Simulation summary

[r2SCAN] ThRu4As12 (space group Im-3): E_f = -0.55 eV atom⁻¹
[r2SCAN] Ba2Zn4Ga3Si (space group P-4m2): calculated Eg = 0.00 eV
[r2SCAN] Zr3InC (space group Cmcm): plasma energy = 3.71 eV, rms Fermi velocity ⟨v_F²⟩^(1/2) = 4.05 ×10⁵ m/s, interconnect figure of merit ρλ = 15.3 ×10⁻¹⁶ Ω m², minimum unscreened plasma frequency = 2.22 eV, maximum plasma energy ħω_p = 5.09 eV, ρ × λ (best axis) = 8.67 ×10⁻¹⁶ Ω m²
[r2SCAN] YHfNi2P2 (space group P63/mmc): mean atoms-in-molecules (AIM) charge on Y = 1.74 e, mean atoms-in-molecules (AIM) charge on Hf = 1.82 e, mean atoms-in-molecules (AIM) charge on Ni = -0.59 e, mean atoms-in-molecules (AIM) charge on P = -1.19 e
[r2SCAN+rVV10] RbAuTe4 (space group C2/c): E_f = -0.36 eV atom⁻¹
[r2SCAN] Ca2Ir2Ga3 (space group C2/m): Ir 5d orbital occupancy per atom = 8.3, occupied Ir 5d band center relative to the Fermi level = -2.57 eV, Ga 4s orbital occupancy per atom = 1.3, occupied Ga 4s band center relative to the Fermi level = -6.68 eV, Ga 4p orbital occupancy per atom = 2.4, occupied Ga 4p band center relative to the Fermi level = -3.23 eV
[HSE06] Na2VAs2 (space group Ibam): calculated Eg = 0.97 eV
[r2SCAN+U] Li3MnSiO4(CO3) (space group P21/m): electric field gradient (EFG) Vzz at manganese nuclei = -2.45 ×10²¹ V/m², quadrupole asymmetry parameter for manganese = 0.30, size of the Mn NMR quadrupolar coupling CQ = 19.6 MHz, highest Mn NQR frequency = 5.77 MHz, electric field gradient (EFG) Vzz at silicon nuclei = 1.83 ×10²¹ V/m², quadrupole asymmetry parameter for silicon = 0.17
[r2SCAN] Ta2NbAu2 (space group I4/mmm): mean ε2 over 800–2500 nm (interband only, no Drude term) = 30
[r2SCAN] Na2Sc2TcO6 (space group C2/m): largest spin magnetic moment in an atom-centered sphere = 1.72 μ_B
[r2SCAN] SmPtSn (space group Pnma): density of states at the Fermi level with spin-orbit coupling = 0.51 per eV per atom
[r2SCAN] La3Mg7Ag2 (space group R-3m): small-sphere absorption in water over the 400–700 nm range = 23 μm²/μm³, small-sphere absorption in water over the 700–1350 nm range = 4.9 μm²/μm³